Simulation summary

Pb₅SnSe₆ in P3̄m1, No. 164, biaxially strained by +1% in the (112̄0) plane; HSE06 hybrid DFT; calculated band gap: 0.52 eV
CsNaBi₂Ti₄O₁₂ in Amm2, No. 38, ε_biax = -1.5% in the (001) plane, all other strains zero; r2SCAN meta-GGA; calculated band gap: 2.86 eV
HfCr₂N in Cm, No. 8; HSE06 hybrid DFT (remark: doubtful); calculated band gap: 0.00 eV
Ni₅In₃ in Cmmm, No. 65; HSE06 hybrid DFT; calculated band gap: 0.00 eV
InSb in P6₃/mmc, No. 194, under 1 GPa pressure; r2SCAN meta-GGA; calculated band gap: 0.00 eV; vs measured: InSb (sphalerite, F-43m) at ambient pressure: band gap 0.17 eV (300 K, direct)
Mn2FeCoC4 in I-4; GGA-PBEsol; calculated band gap: 0.00 eV
Ga₃Al₃Sb₂PAs₃ in Cm, No. 8, +3% [100] uniaxial strain; DFT-LDA; calculated band gap: 0.74 eV
Ag₄Al₃ in I4mm, No. 107, biaxially strained by -1.2% in the (001) plane; AM05; calculated band gap: 0.00 eV
AgVS2 in P63/mmc; HSE06 hybrid DFT; calculated band gap: 0.00 eV
ScCrB₄ in Cmmm, No. 65; vdW-DF-cx; calculated band gap: 0.00 eV
Ba₂Ag₂ZnO₂S₂ in I4/mmm, No. 139; r2SCAN+D3(BJ); calculated band gap: 0.92 eV
Si3C4 in C2/m; PBE0; calculated band gap: 2.27 eV
KRbCd₂Ir₂Cl₁₂ in C2, No. 5, +2% [100] uniaxial strain; r2SCANh; calculated band gap: 3.47 eV
HfZr₂PdNi₃P₄ in Pm, No. 6; BEEF-vdW; calculated band gap: 0.00 eV
Zr₅IrGa₂ in I4/mmm, No. 139; r2SCAN+SOC; calculated band gap: 0.00 eV
BTe₃O₃F₁₅ in P6₃/m, No. 176, biaxially strained by +1.5% in the (0001) plane; HSE06+D3; calculated band gap: 6.48 eV
CdBi₂S₄ in R3̄m, No. 166, +1.5% [11̄00] uniaxial strain; r2SCAN+D3(BJ); calculated band gap: 1.20 eV
Cs₂AuBi in Cmcm, No. 63; r2SCAN meta-GGA; calculated band gap: 1.15 eV
Fe₃N₂ in I4/mmm, No. 139, ferromagnetic; GGA-PBEsol; calculated band gap: 0.00 eV
ICl3 in P-1, at 1.5 GPa; rev-vdW-DF2; calculated band gap: 1.25 eV
MgPb₃S₂SeTe in I4mm, No. 107, -0.8% [110] uniaxial strain; r2SCAN0; calculated band gap: 2.09 eV
C₆H₁₂O₆Re₂S₂ in P1̄, No. 2, under 8 GPa pressure; DD-PBE0; calculated band gap: 2.67 eV
SrCu₂GeSe₄ in P3₂21, No. 154, at the lattice parameters of SrCu₂GeS₄; HSE06 hybrid DFT; calculated band gap: 1.90 eV
TiRh3 in Pm-3m, +3.6% biaxial strain in the (110) plane, other dimensions held; MVS; calculated band gap: 0.00 eV; vs measured: unstrained TiRh3 (Pm-3m): band gap 0 eV (a metal, no gap)